Calculated properties

r2SCAN+rVV10 with HSE06 band edges predicts that Pm-3m VIr3(111) on P4/ncc Sr3SiO5(110) (remark: this method failed a lab check: a barrier's change between two metals on one substrate) has an electron barrier of 3.43 eV and a hole barrier of 2.19 eV. r2SCAN+rVV10 gives TiSi2(001) (Fddd) on a cubic SrPd2(111) substrate a work of separation of 2.31 J/m², a shortest distance across of 2.42 Å and a contact potential of 0.716 eV. r2SCAN+rVV10 gives face-centered cubic Pt(111) on a tetragonal SnO2(101) substrate (remark: this method failed a lab check: work of separation) a work of separation of 2.29 J/m². r2SCAN+rVV10 predicts that body-centered cubic Mo(110) on a hexagonal PbI2(0001) substrate, fit 2 has a shortest distance across of 2.77 Å and an interface dipole of 0.299 eV. r2SCAN+rVV10 with HSE06 band edges predicts that the cubic BaO(100)/tetragonal Ba3In2O6(001) heterointerface has a valence offset (film less substrate) of 1.03 eV and a conduction offset (film less substrate) of 2.14 eV. r2SCAN+rVV10 with HSE06 band edges predicts that the half-Heusler NdPdBi(110)/tetragonal CuInSe2(110) heterointerface (remark: 4f levels left out) has a valence offset (film less substrate) of 1.14 eV and a conduction offset (film less substrate) of 0.613 eV. r2SCAN+rVV10 gives α-Co2Si(101) on a trigonal SrZn2P2(0001) substrate a shortest distance across of 2.24 Å and an interface dipole of 0.976 eV. r2SCAN+rVV10 gives tetragonal NbAs(103) on an orthorhombic Sr2Si(001) substrate a shortest distance across of 2.42 Å and an interface dipole of 2.57 eV.